| Crystal | Symmetry | System | Functional | Remark | Result |
|---|---|---|---|---|---|
| MnPt2 | Immm | - | GGA-PBEsol | not the ground state | lowest optical phonon frequency at Γ (imaginary shown as negative) 96.77 1/cm |
| ordered W0.8Mo0.2C | Amm2 | - | PBEsol+DMFT | - | largest paramagnetic-state d-shell local moment at long times 0.047 μB; largest equal-time local magnetic moment of any d shell 1.700 μB; m*/m_band 1.013 |
| W2SeS2Te | Cm | -1% uniaxial strain along [001] | rVV10 | - | lowest optical phonon frequency at Γ (imaginary shown as negative) 19.68 1/cm |
| Ba3SrZn2P2Sb2 | Pm | - | r²SCAN | - | lowest optical phonon frequency at Γ (imaginary shown as negative) 46.60 1/cm |
| Ga5NPAs3 | Cm | - | r²SCAN | - | enthalpy of formation -0.38 eV/atom |
| BaPdO3 | P6_3mc | - | PBEsol+DMFT | - | largest paramagnetic-state d-shell local moment at long times 0.000 μB; largest equal-time local magnetic moment of any d shell 1.105 μB |
| YHfCu2 | P4/mmm | in the unit cell of YHfZn2 | HSE | - | theoretical band gap 0.00 eV |
| ordered Ba0.8Sr0.2Te | R-3m | - | GGA-PBEsol | - | bulk modulus 33 GPa |